At the PBEsol on r²SCAN geometries level, Ni migration by the vacancy mechanism in Pd2Si in P-62m (on Pd's site, paired with a vacancy of Pd, rich limits set by the pure elements or spontaneous vacancies, ignoring other compounds) (remark: the same calculation in r2SCAN missed its lab check; diffusion in real samples may be far faster) shows a diffusion activation energy at the equilibrium vacancy concentration under Pd-rich conditions of 3.03 eV and a diffusion activation energy at the equilibrium vacancy concentration under Si-rich conditions of 1.89 eV. According to r²SCAN on r²SCAN+rVV10 geometries, a free-standing (011) slab of antipolar orthorhombic (Pbca) ZrO2 with 8 cation layers (indexed in a 10.1 × 5.3 × 5.1 Å basis, double-sided H2O adsorption, 6 per side per 74 Å² cell) (remark: not checked against measurements) has an energy with respect to the bulk monoclinic (P21/c) phase and isolated H2O at 0 K of -7.6 meV per cation.